First-principles data

Formula, Case, Functional, Remark, Log10 of the rate constant of the reaction from the adsorbed state in s⁻¹ (400 °C)
amorphous SiO2 with 4.1 OH/nm², "reaction MoOF4 → MoOF3* + F* at a full inhibitor layer of (dimethylamino)trimethylsilane (bound by SiMe3(NMe2) + H* → SiC3H9* + C2H7N; 2.8 per nm²), 1.45 nm² periodic slab, gas held at 10 Pa", transition-state theory on ωB97M-V//r2SCAN+rVV10, not checked against measurements; an unconfirmed saddle; one patch of a glass that a learned potential made; the slab has a lower form; with estimated vibrations, 3.4